DFT results

amorphous mixed oxide of indium, gallium and zinc in the atomic proportions 1:3:6, O atom (neighbours Ga at 1.86 Å (which has 4 O), Ga at 1.86 Å (4 O), Zn at 2.06 Å (4 O); 2.3 Å from the defect) at an O vacancy (charge +2; the missing O was bonded to 1 In, 1 Ga and 1 Zn; nearest metals Ga at 2.3 Å, Zn at 2.4 Å, In at 2.5 Å, Ga at 2.7 Å and Zn at 3.2 Å) | r2SCAN ΔSCF (remark: not checked against measurements; a learned potential made the glass; without the cell's charged background, about 0.2 eV higher per unit of positive charge) | core-electron binding energy shift ΔCEBE of O 1s from the O mean in the defect-free film 0.14 eV
bare Mo(110), surface Mo atom (bonded to 10 Mo, and to N and Si of the adsorbate; 0.1 Å above the adsorbate-free surface's top heavy atom) beside intact adsorbed SiH3(NiPr2), coverage 0.89 per nm² | RPBE ΔSCF on r2SCAN+rVV10 geometries (remark: its lab check passed, but had no case like this; at best metastable, as a reacted form is lower) | binding energy E_b of the molybdenum 3d5/2 level with respect to the Fermi energy after calibration to one experimental line 227.82 eV | ΔBE(Mo 3d5/2) vs. the substrate peak -0.08 eV
Ti-substituted Pca2₁ Hf₀.₅Zr₀.₅O₂, 12.5% of cation sites, (001) thin film under +2% biaxial strain, one quasirandom Hf₁₄Zr₁₄Ti₄O₆₄ supercell | LDA (remark: not checked against measurements) | one third of the trace of the static dielectric tensor at fixed strain 29.8 | out-of-plane static relative permittivity of the film, strain-clamped 30.8 | tr(ε_∞)/3 5.59 | ε_11^S (static, a = long axis) 24.1 | constant-strain static dielectric constant, b-axis component 34.6 | clamped static relative permittivity along the polar axis c 30.8
the reaction SiH3OC(CH3)(CHC(CH3)(O))* → acac* + SiH3* on Ni(111), acac: acetylacetonate | rev-vdW-DF2 (remark: this method missed its lab check; a lower, chelated state may have been missed; the path may rise further; it probably has a faster way to split; only an estimate, as no saddle converged) | activation barrier relative to the adsorbed reactant 0.20 eV